Simulation summary

According to DFT-PBEsol, Hf3Nb2Al3 [P6_3/mcm] has a crystallographic density Dx of 9.062 g/cm³, a mean nearest-neighbor separation of 2.756 Å, a length of lattice vector a of 8.020 Å, a unit-cell parameter c of 5.278 Å and an average of the 15 shortest interatomic distances from the Hf site of 3.177 Å.